Simulation summary

Cu3YBa2O7 (space group Pmmm)
functional: r2SCAN
bulk modulus B: 126 GPa
expt.: bulk modulus 72.5 GPa (200 K, bulk YBCO with microcracks)

ZrPdBi2O6 (space group C2)
functional: r2SCAN
b-axis electron effective mass: 0.62 m_e
electron mass 2° off the c-axis: 1.0 m_e
me* (2° from a*): 13 m_e

Zn2Au2AgY (space group P-3m1)
functional: r2SCAN
interband contribution to ε2 at 0.5 eV: 65
interband contribution to ε2 at 0.75 eV: 58
interband contribution to ε2 at 1 eV: 34
interband contribution to ε2 at 1.25 eV: 25
interband contribution to ε2 at 1.5 eV: 19
interband contribution to ε2 at 2 eV: 17

Cd(NH3)2Br2 (space group C2/m)
functional: r2SCAN+rVV10
energy above the convex hull: 0.0 meV per atom
cohesive energy (E_coh): 3.17 eV per atom
density ρ: 3.48 g/cm^3

La2CoCuZn (space group P21/m)
functional: r2SCAN
EFG Vzz (Co): -6.81 ×10²¹ V/m²
η of the EFG at Co: 0.51
abs(CQ) for Co: 69.1 MHz
highest pure quadrupole resonance frequency of cobalt: 14.4 MHz
EFG Vzz (Cu): 3.59 ×10²¹ V/m²
η of the EFG at Cu: 0.59

Ag2MnHCl6 (space group Pnnm)
functional: r2SCAN+U
magnetization: 0.21 T

AlPtCe (space group Pnma)
functional: r2SCAN
plasma frequency: 2.30 eV
rms Fermi velocity ⟨v_F²⟩^(1/2): 2.25 ×10⁵ m/s
figure of merit ρ0λ: 26.6 ×10⁻¹⁶ Ω m²
smallest intraband plasma frequency: 2.03 eV
maximum plasma frequency: 2.53 eV
ρλ along the most favorable axis: 22.4 ×10⁻¹⁶ Ω m²

HfSc2Rb2Te6 (space group C2/m)
functional: r2SCAN+rVV10
ΔHf: -1.3 eV per atom

Zr3BP (space group Cmcm)
functional: r2SCAN
absorption cross section per unit volume of a small sphere in water from 400 to 700 nm: 13 μm²/μm³
absorption cross section per unit volume of a small sphere in water from 700 to 1350 nm: 5.1 μm²/μm³

RhMo4Ta5 (space group P4/mmm)
functional: r2SCAN
bandwidth of hyperbolic dispersion: 0.00 eV
⟨ε2^inter⟩ (800–2500 nm): 58

RhIr3Ga4 (space group P4/mmm)
functional: r2SCAN
unscreened Drude plasma energy: 5.02 eV
lowest of the three principal unscreened plasma energies: 4.92 eV
energy of the lowest-lying plasmon: 19.82 eV
solar-weighted absorptance of an optically thick sample: 46 %
visible light transmittance of a 10 nm film: 28 %
bandwidth of hyperbolic dispersion: 0.00 eV

MnSbSe3 (space group Pnma)
functional: r2SCAN+rVV10
magnetization: 0.39 T
spin polarisation at the Fermi level: 100 %

C16H6O10Ti2 (space group I4122)
functional: r2SCAN + spin-orbit coupling
spin-orbit-induced spin splitting in the valence band: 0.00 meV
SOC-induced conduction-band spin splitting: 5 meV

ZrBaO3 (space group I4/mcm)
functional: r2SCAN
n-type DOS effective mass: 1.5 m_e
effective density of states in the conduction band at room temperature: 4.5e+19 per cm³
spacing of the two lowest CBs: 0.00 eV
mh: 2.1 m_e
DOS effective mass m*_DOS (holes): 6.9 m_e
effective density of states in the valence band at room temperature: 4.5e+20 per cm³

Cu2La2AsO2Te (space group P4mm)
functional: r2SCAN
Fermi-level DOS including spin-orbit effects: 0.22 per eV per atom

ZnCu3Si (space group R-3m)
functional: r2SCAN
modulus of elasticity in shear: 56.5 GPa
Young's modulus: 146 GPa
negative ratio of transverse to axial strain: 0.29
density ρ: 7.10 g/cm^3
hydrostatic bulk modulus: 116 GPa
universal anisotropy index A^U: 0.48